Compound, Space group, Case, Functional, ²⁷Al CQ [MHz], net unpaired spin inside the atomic Voronoi polyhedron [electrons]
wurtzite aluminum nitride, No. 186, "Al_N, charge +1, spin 3/2, about C3v symmetry, nucleus: Al with 3 N at 1.85 to 1.86 Å and 1 Al at 2.37 Å, 2.37 Å from the atom with the most spin, mean of 3 alike", PBEsol on HSE06 geometries, 7.96, 0.234
α-aluminum oxide, -, "v_O-N_O associate, charge 0, spin 1/2, about C1 symmetry, nucleus: Al with 5 O at 1.87 to 2.04 Å and 1 N at 1.88 Å, 5.76 Å from the atom with the most spin", r²SCAN on HSE06 geometries, -6.91, 0.009